DFT results

Formula, Space group, Theory, ΔHf [eV per atom]
Lu2O2S, "P-3m1, trigonal", PBE, -3.11
Li2Si3C3, "P3m1, trigonal", r2SCAN, -0.17